Calculated properties

Q: What does DFT-r2SCAN give for Sn3V4O16 in C2/m?
A: The net moment is 0.0 μB/atom.

Task: estimate the DFT-r2SCAN result for MnCu2P2 in P-3m1.
Answer: net moment 0.7 μB/atom

Task: estimate the DFT-r2SCAN result for Rb2SrTaO3F3 in R3m.
Answer: net moment 0.0 μB/atom

Task: estimate the r²SCAN+rVV10 result for H2SiCO in I2_12_12_1.
Answer: net moment 0.0 μB/atom

Task: estimate the DFT-r2SCAN result for Ta6WFe6 in R-3m.
Answer: net moment 0.0 μB/atom

Task: estimate the DFT-HSE06 result for TiSn2O6 in P-42_1m.
Answer: net moment 0.0 μB/atom

Task: estimate the DFT-r2SCAN result for ErAuO2 in R-3m (remark: 4f moments left out).
Answer: net moment 0.0 μB/atom

Task: estimate the r²SCAN+rVV10 result for CuPS2 in C2/c.
Answer: net moment 0.0 μB/atom

Q: What does DFT-r2SCAN give for Ni3Al2Si in P4/mmm?
A: The net moment is 0.0 μB/atom.

Task: estimate the DFT-r2SCAN result for Li5AlTe4 in P21/m.
Answer: net moment 0.0 μB/atom

Task: estimate the DFT-HSE06 result for Zn3W2TeO12 in P2/c.
Answer: net moment 0.0 μB/atom

Q: What does r²SCAN+rVV10 give for VSbO3 in Pnma?
A: The net moment is 0.4 μB/atom.